Computed values

Task: estimate the PBE result for a free-standing 2D crystal of SnGeSeTe (space group Pm, No. 6) (number of layers: 1) (remark: doubtful).
Answer: effective mass of electrons 1.40 mₑ

Q: What does r²SCAN give for inverse perovskite BaLiF3?
A: The effective mass of electrons is 0.60 mₑ.

Task: estimate the PBE result for Ge2SnSiO8 (space group P1).
Answer: effective mass of electrons 0.55 mₑ

Q: What does PBE+rVV10L give for AlInSSe (space group Pm, No. 6) (remark: doubtful)?
A: The effective mass of electrons is 0.19 mₑ.

Task: estimate the LDA result for Al2GaInO6 (space group Cm, No. 8).
Answer: effective mass of electrons 0.31 mₑ

Task: estimate the r²SCAN result for InAl3Sc6N10 (space group Amm2, No. 38).
Answer: effective mass of electrons 0.30 mₑ

Task: estimate the PBEsol+D3(BJ) result for CdLi6Cl8 (space group Fm-3m, No. 225).
Answer: effective mass of electrons 0.42 mₑ

Q: What does r2SCAN+rVV10 give for a free-standing 2D crystal of 2H-WTe2 (4-layer-thick film) (remark: doubtful)?
A: The effective mass of electrons is 0.44 mₑ.

Task: estimate the r²SCAN result for AgLiCO3 (space group P21, No. 4).
Answer: effective mass of electrons 0.83 mₑ

Q: What does PBE+D3(BJ) give for a free-standing 2D crystal of Sb2S3 (space group R-3m, No. 166) (2-layer-thick film)?
A: The effective mass of electrons is 0.15 mₑ.

Q: What does PBEsol give for Al4ZnMg5N8 (space group P1, No. 1)?
A: The effective mass of electrons is 0.26 mₑ.

Task: estimate the PBEsol result for InSc5O9 (space group Cm, No. 8) (remark: doubtful).
Answer: effective mass of electrons 1.12 mₑ

Q: What does r2SCAN+D3(BJ) give for Al3P2As (space group P3m1, No. 156)?
A: The effective mass of electrons is 0.32 mₑ.

Q: What does PBE give for GaBP2 (space group P-4m2, No. 115)?
A: The effective mass of electrons is 0.26 mₑ.

Task: estimate the PBEsol result for Be4TeSe3 (space group P-43m, No. 215).
Answer: effective mass of electrons 0.31 mₑ

Task: estimate the LDA result for Hf2CaBaO6 (space group I-42m, No. 121).
Answer: effective mass of electrons 0.81 mₑ